Simulation summary

Ge0.9375Sn0.0625/In0.125Al0.3125Ga0.5625P0.875Sb0.125 on Ge(110) by HSE06 with spin–orbit coupling => VBO (Ge0.9375Sn0.0625 − In0.125Al0.3125Ga0.5625P0.875Sb0.125) 0.992 eV, calculated energy gap of Ge0.9375Sn0.0625 0.482 eV, calculated energy gap of In0.125Al0.3125Ga0.5625P0.875Sb0.125 1.765 eV
cubic cobalt disilicide (111) deposited on β-Zr2N2S(0001) by r2SCAN+rVV10 => minimum distance across the interface d_min 1.80 angstrom, interfacial dipole shift 0.76 eV
Fm-3m PbSe(110) on I-43d Bi4Si3O12(110) by r2SCAN+rVV10 with HSE06 band edges => VBO (PbSe − Bi4Si3O12) 2.67 eV
β-Ga1.25Al0.75O3/β-Al1.5In0.25Ga0.25O3 heterojunction on β-Ga2O3(−201) by a dielectric-dependent hybrid with spin–orbit coupling => CBO (β-Al1.5In0.25Ga0.25O3 − β-Ga1.25Al0.75O3) 0.444 eV, calculated energy gap of β-Ga1.25Al0.75O3 5.731 eV, calculated energy gap of β-Al1.5In0.25Ga0.25O3 6.254 eV
Ni2In3/4H-SiC(0001) Schottky junction by DFT (r2SCAN) => interface energy 1.69 J/m^2
4H-SiC covered by a-La0.8Si0.2O1.6 by r2SCAN with hybrid band edges (remark: a learned potential made the glass) => valence-band offset ΔE_v (hole barrier) 1.796 eV
magnesium/In2AsP(001) Schottky junction by r2SCAN with HSE06 band edges (remark: this method failed a lab check: a barrier's change between two contacts on one III–V crystal; this method failed a lab check: a barrier's change between two nitrides or other such compounds on Si or Ge) => n-SBH -0.25 eV, p-SBH 1.00 eV
fcc aluminum(111) deposited on monoclinic arsenic triselenide (010) by r2SCAN+rVV10 (remark: this method failed a lab check: work of separation) => ideal work of separation 0.48 J/m^2
rhodium(111) in contact with Sr-ended cubic perovskite-type SrVO3(001) by r2SCAN+rVV10 (remark: this method failed its lab check) => ideal work of separation 1.39 J/m^2, metal–substrate work of adhesion W_a (not exceeding 2σ_metal) 1.39 J/m^2, equilibrium contact angle 119 °
cubic gallium arsenide (110) grown on cubic silicon(110) by r2SCAN+rVV10 with HSE06 band edges (remark: this method missed its lab check) => CBO (GaAs − Si) 0.36 eV; vs experiment: the interface of Si with GaAs: conduction band offset 0.19 eV (GaAs's edge is the higher, (110) face, amorphous Si on GaAs(110), photoemission)
rhombohedral antimony(0001) deposited on hexagonal InGaO3(0001) by r2SCAN+rVV10 (remark: this method failed a lab check: work of separation) => ideal work of separation 0.33 J/m^2
nickel(001) in contact with rhombohedral perovskite-type lanthanum aluminate (11−20) by r2SCAN+rVV10 (remark: this method failed a lab check: a work of adhesion's change between two substrates) => ideal work of separation 1.61 J/m^2, metal–substrate work of adhesion W_a (not exceeding 2σ_metal) 1.61 J/m^2, equilibrium contact angle 117 °
Cd0.125Zn0.875S/Ga0.0625Al0.9375P heterojunction on Cd0.125Zn0.875S(110) by HSE06 with spin–orbit coupling (remark: this method failed a lab check: barrier for electrons) => CBO (Ga0.0625Al0.9375P − Cd0.125Zn0.875S) -0.256 eV
Sn-doped type-B NiSi2/Si(111) interface (Sn on Si site), 1.95×10¹⁴ atoms/cm² by DFT (r2SCAN) (remark: an idealized interface; this method failed its lab check) => interface segregation energy E_seg with respect to bulk Si -0.26 eV, energy of segregation to the interface from within NiSi2 -0.83 eV, E(impurity in NiSi2) − E(impurity in Si) 0.57 eV, dopant-induced shift of the electron Schottky barrier -0.10 eV
tetragonal Mo5Ge3(101) deposited on monoclinic boron carbide (010) by r2SCAN+rVV10 => minimum distance across the interface d_min 2.06 angstrom, interfacial dipole shift -0.12 eV
chromium(110) in contact with pseudobrookite-type tantalum(V) nitride (011) by r2SCAN+rVV10 with HSE06 band edges => n-SBH 0.17 eV
orthorhombic Ag3Sn(100) deposited on cubic aluminum phosphide (110) by r2SCAN+rVV10 (remark: this method failed a lab check: work of separation) => ideal work of separation 0.89 J/m^2
I4/mcm CuAl2(211) on Cm ScAl3N4(010) [wurtzite (11-20)] by r2SCAN+rVV10 => minimum distance across the interface d_min 1.84 angstrom, interfacial dipole shift 1.23 eV
cubic gallium phosphide (100) grown on cubic zinc sulfide (100), lattice match 2 by r2SCAN+rVV10 with HSE06 band edges (remark: this method missed its lab check) => CBO (GaP − ZnS) -0.46 eV
cubic BaNbO3(100) deposited on orthorhombic lead zirconate (001) by r2SCAN+rVV10 (remark: this method failed a lab check: work of separation) => ideal work of separation 2.55 J/m^2
P63/mmc C(0001) on Cmcm ZrSi(111) by r2SCAN+rVV10 => ideal work of separation 0.38 J/m^2, minimum distance across the interface d_min 3.37 angstrom, CPD 0.01 eV
cubic cadmium selenide (110) grown on tetragonal cadmium tin arsenide (110) by hybrid DFT (HSE06) (remark: not checked against measurements) => VBO (CdSe − CdSnAs2) -0.89 eV, CBO (CdSe − CdSnAs2) 0.31 eV
tin(100) in contact with Sn-ended orthorhombic perovskite-type calcium stannate (010) by r2SCAN+rVV10 => equilibrium interfacial distance d_0 2.14 angstrom
R-3m MgAl2Se4(0001) on Fdd2 Sr3P4(010) by r2SCAN+rVV10 => ideal work of separation 0.26 J/m^2, minimum distance across the interface d_min 3.24 angstrom, interfacial dipole shift 0.13 eV